Calculated properties

Formula; Functional; Ramsey time T2* [µs]; Hahn-echo time T2 [ms]
NV⁻ center in diamond with Si at the back site under (0, 0, +1)% strain (0.53% ¹³C, 10% ²⁹Si); r2SCAN hyperfine tensors in a cluster-correlation expansion; 3.32; 1.84